First-principles data

ZnCdMg2Te2Se2 [Pmm2, #25]
functional: PBEsol
mean atomic volume: 28.7 Å3/atom